formula	case	functional	remark	Si-29 contact hyperfine constant [MHz]	²⁹Si anisotropic HFCC A_aniso (A∥ = A_iso + 2A_aniso) [MHz]
Si	substitutional aluminum impurity neighboring a substitutional gold impurity (Al_Si–Au_Si), charge +1, spin 1/2, about Cs symmetry, nucleus: Si with 4 Si at 2.35 to 2.36 Å, 3.74 Å from the atom with the most spin, mean of 2 alike	HSE	the isotropic part lacks core polarization	-12.6	-4.42